Calculated properties

GeSb₂O₇ [P2₁2₁2, orthorhombic] was studied in r2SCAN+rVV10, where its formation energy equals -1.6 eV per atom.
Hf₂VN₄ [P1̄, triclinic] was studied in r2SCAN, where its density equals 8.82 g/cm³, its energy above competing phases equals 107 meV/atom, its cohesive energy equals 6.75 eV/atom and its states at Fermi level equals 0.19 per eV per atom.
Ba₂CuZrN₃ [Pmma, orthorhombic] was studied in r2SCAN+rVV10, where its volume equals 20 Å³ per atom.
AlRuO₃ [P2/c, monoclinic] was studied in r2SCAN, where its volume equals 10 Å³ per atom.
ScMg2Si2 [P21/c] was studied in r2SCAN, where its volume equals 20 Å³ per atom.
The (0001) surface of Zr₂SBr₂ [P6₃/mmc, hexagonal] was studied in r2SCAN+D4, where its work function equals 3.5 eV.
Within r2SCAN, Cd₃InCr₈AsSe₃S₁₂ [P1, triclinic] is found to have a magnetic moment of 0.9 μB per atom.
LaB₃C₃ [Pm3̄n, cubic] was studied in HSE06, on r2SCAN's cells, where its HSE06 gap's slope with pressure equals 4.9 meV per GPa and its HSE06 gap's slope with the logarithm of the volume equals -1.24 eV.
Within r2SCAN, the (201) surface of Co₄NiGa₅ [P4/m, tetragonal] is found to have a surface energy of 1.8 J/m².
Within r2SCAN, the (210) surface of Cs₂CuInCl₆ [Fm3̄m, cubic] is found to have a surface energy of 0.2 J/m².
ZnSO₃·5H₂O [P1, triclinic] was studied in HSE06, where its theoretical band gap equals 6.1 eV.
Within r2SCAN+U, Li3Mg2Mo3O8 [I213] is found to have a density of 5.08 g/cm³ and an energy above competing phases of 38 meV/atom.
Ta2O2N [P-6m2] was studied in r2SCAN, where its formation energy equals -2.0 eV per atom.
GaSb₃O₆ [P2₁, monoclinic] was studied in r2SCAN+rVV10, where its volume equals 16 Å³ per atom.
RuCu₃Si₃ [P2₁/m, monoclinic] was studied in r2SCAN, where its theoretical band gap equals 0.0 eV.
The (101̄7) surface of Hf₂Ti₅ [R3̄m, rhombohedral] was studied in PBEsol, where its work function equals 3.3 eV.